Simulation summary

crystal & symmetry & case & functional & remark & result \\
\hline
baddeleyite-type hafnium dioxide & - & Sn$_\text{Hf}$-Li$_\text{i}$ complex, net spin 1 μB at charge 0 and 0 μB at charge -1, in a metastable form at charge 0 & DFT-r2SCAN & one charge is never the lowest (negative U); the host also self-traps holes; such energies were too low in their lab check & vertical emission energy if radiative (hole capture at charge -1) 2.21 eV; vertical photoionization energy (hole release from charge 0) 4.33 eV \\
rutile TiO2 & P42/mnm & Au on Ti's site, net spin 1 μB at charge 0 and 0 μB at charge -1, in a metastable form at charge 0 and -1 & DFT-HSE06 & one charge is never the lowest (negative U); depends on the cell's size; a lower state was found; such energies were too low in their lab check & vertical emission energy if radiative (electron capture at charge 0) 0.88 eV; vertical photoionization energy (electron release from charge -1) 3.04 eV \\
quartz (silicon dioxide) & P3$_2$21, no. 154 & As$_\text{Si}$-C$_\text{O}$ complex, net spin 1 μB at charge +2 and 0 μB at charge +1 & DD-r2SCAN & it has rearranged away from the named sites; the same atoms are lower as another defect; such values missed their lab check & vertical emission energy if radiative (electron capture at charge +2) 6.42 eV; vertical photoionization energy (electron release from charge +1) 9.42 eV; vertical emission energy if radiative (hole capture at charge +1) 1.16 eV; vertical photoionization energy (hole release from charge +2) 4.16 eV \\
AlN (aluminium nitride) & - & point defect Ta$_\text{Al}$, net spin 1 μB at charge +1 and 2 μB at charge 0 & HISS & such values missed their lab check & vertical emission energy if radiative (electron capture at charge +1) 1.28 eV; vertical photoionization energy (electron release from charge 0) 2.95 eV; vertical emission energy if radiative (hole capture at charge 0) 3.67 eV; vertical photoionization energy (hole release from charge +1) 5.34 eV \\
cubic diamond (carbon) & - & point defect O$_\text{C}$, net spin 0 μB at charge 0 and 1 μB at charge -1 & DFT-HSE06 & the spin is unsure; may be a broken-symmetry spin state; such energies were too low in their lab check & vertical emission energy if radiative (electron capture at charge 0) 1.06 eV; vertical photoionization energy (electron release from charge -1) 1.35 eV; vertical emission energy if radiative (hole capture at charge -1) 3.95 eV; vertical photoionization energy (hole release from charge 0) 4.23 eV \\
GaAs (gallium(III) arsenide) & - & point defect As$_\text{i}$, net spin 1 μB at charge 0 and 0 μB at charge -1, in a metastable form at charge 0 & DFT-HSE06 & such energies were too low in their lab check & vertical emission energy if radiative (electron capture at charge 0) 0.13 eV; vertical photoionization energy (electron release from charge -1) 0.73 eV; vertical emission energy if radiative (hole capture at charge -1) 0.62 eV; vertical photoionization energy (hole release from charge 0) 1.22 eV \\
alpha-Al2O3 & R-3c & Pt on Al's site, net spin 2 μB at charge -1 and 1 μB at charge -2 & DFT-HSE06 & one charge is never the lowest (negative U); such energies were too low in their lab check & vertical emission energy if radiative (electron capture at charge -1) 0.26 eV; vertical photoionization energy (electron release from charge -2) 4.45 eV; vertical emission energy if radiative (hole capture at charge -2) 3.67 eV; vertical photoionization energy (hole release from charge -1) 7.85 eV \\
β-gallia & C2/m, no. 12 & S$_\text{O}$-V$_\text{Ga}$ complex, on the Ga site with 4 O neighbours at a mean 1.84 Å and the O site with 3 Ga neighbours at a mean 1.91 Å, net spin 1 μB at charge -2 and 0 μB at charge -3 & DFT-HSE06 & one charge is never the lowest (negative U); the host also self-traps holes; such energies were too low in their lab check & vertical emission energy if radiative (hole capture at charge -3) 1.96 eV; vertical photoionization energy (hole release from charge -2) 3.96 eV \\
4H-carborundum & - & C$_\text{Si}$-F$_\text{i}$ complex, on the hexagonal site of Si, net spin 0 μB at charge +1 and 1 μB at charge 0 & DD-r2SCAN & one charge is never the lowest (negative U); such values missed their lab check & vertical emission energy if radiative (electron capture at charge +1) 0.90 eV; vertical photoionization energy (electron release from charge 0) 2.18 eV; vertical emission energy if radiative (hole capture at charge 0) 1.32 eV; vertical photoionization energy (hole release from charge +1) 2.60 eV \\
ordered Hf$_{0.5}$Zr$_{0.5}$O$_2$ & Pc, no. 7 & Y$_\text{Zr}$-V$_\text{O}$ complex, on the O site with 1 Hf + 2 Zr neighbours at a mean 2.11 Å, net spin 1 μB at charge 0 and 0 μB at charge -1, in a metastable form at charge -1 & DD-r2SCAN & the pair isn't bound at some charges; such values missed their lab check & vertical emission energy if radiative (electron capture at charge 0) 0.58 eV; vertical photoionization energy (electron release from charge -1) 2.39 eV \\
diamond cubic Si & Fd-3m & Au on Si's site next to interstitial O, net spin 1 μB at charge 0 and 0 μB at charge -1 & DD-r2SCAN & such values missed their lab check & vertical emission energy if radiative (electron capture at charge 0) 0.31 eV; vertical photoionization energy (electron release from charge -1) 0.56 eV; vertical emission energy if radiative (hole capture at charge -1) 0.59 eV; vertical photoionization energy (hole release from charge 0) 0.83 eV \\
rutile stannic oxide & - & point defect S$_\text{O}$, net spin 1 μB at charge +1 and 0 μB at charge 0 & HISS & one charge is never the lowest (negative U); such values missed their lab check & vertical emission energy if radiative (electron capture at charge +1) 1.44 eV; vertical photoionization energy (electron release from charge 0) 3.31 eV; vertical emission energy if radiative (hole capture at charge 0) 0.74 eV; vertical photoionization energy (hole release from charge +1) 2.61 eV \\
InP (indium(III) phosphide) & - & point defect Tc$_\text{In}$, net spin 1 μB at charge +1 and 0 μB at charge 0 & HISS & such values missed their lab check & vertical emission energy if radiative (electron capture at charge +1) 1.13 eV; vertical photoionization energy (electron release from charge 0) 1.36 eV; vertical emission energy if radiative (hole capture at charge 0) 0.37 eV; vertical photoionization energy (hole release from charge +1) 0.60 eV \\
MgO (magnesia) & - & point defect C$_\text{O}$, net spin 0 μB at charge +4 and 1 μB at charge +3 & DD-r2SCAN & it has rearranged away from the named sites; one charge is never the lowest (negative U); an unsure charge correction; such values missed their lab check & vertical emission energy if radiative (electron capture at charge +4) 2.44 eV; vertical photoionization energy (electron release from charge +3) 7.85 eV; vertical emission energy if radiative (hole capture at charge +3) 0.77 eV; vertical photoionization energy (hole release from charge +4) 6.18 eV \\
c-boron monoarsenide & - & point defect Ti$_\text{B}$, net spin 0 μB at charge +1 and 1 μB at charge 0, in a metastable form at charge 0 & HISS & it has rearranged away from the named sites; such values missed their lab check & vertical emission energy if radiative (electron capture at charge +1) 1.29 eV; vertical photoionization energy (electron release from charge 0) 1.55 eV; vertical emission energy if radiative (hole capture at charge 0) 0.60 eV; vertical photoionization energy (hole release from charge +1) 0.86 eV \\
GaN (gallium(III) nitride) & - & Al$_\text{Ga}$-V$_\text{Ga}$ complex, net spin 2 μB at charge +1 and 3 μB at charge 0, in a metastable form at charge +1 & HISS & may be a broken-symmetry spin state; the spin is unsure; such values missed their lab check & vertical emission energy if radiative (electron capture at charge +1) 2.23 eV; vertical photoionization energy (electron release from charge 0) 3.55 eV; vertical emission energy if radiative (hole capture at charge 0) 0.51 eV; vertical photoionization energy (hole release from charge +1) 1.83 eV \\